Calculated properties

H-terminated Si(100)-(2×1) with one H per dimer atom, reaction Si-H* + SiH2Me2 → Si-SiHMe2* + H2 (ligand exchange on a hydrogen-ended surface), 1.18 nm² surface cell
functional: HSE06-D3(BJ)//r²SCAN+rVV10
remark: its k-points omit Γ, so the gap may be too wide
E_LUMO of the reacted slab vs. vacuum (any gas-phase product removed): -3.09 eV

H-covered Ge(111) with one adatom bound to each topmost Ge, etch step (*Ge)SiF3 + HF(g) → *GeH + SiF4(g) (HF breaking the last Si-Ge back bond), 1.25 nm² supercell
functional: r²SCAN+rVV10
remark: its k-points omit Γ, so the gap may be too wide
E_LUMO − E_vac of the slab (after the step, any gaseous product desorbed): -3.20 eV

α-cristobalite SiO2(101) with 4.9 single silanols per nm², reaction O-Al(OMe)2* + H2O → O-Al(OH)(OMe)* + MeOH (co-reactant's ligand exchange; following O-H* + Al(OMe)3 → O-Al(OMe)2* + MeOH; the grafted Al is bonded to one O and one OH of the surface), 1.63 nm² cell
functional: HSE06-D3(BJ)//r²SCAN+rVV10
E_LUMO of the reacted slab vs. vacuum (any gas-phase product removed): -1.72 eV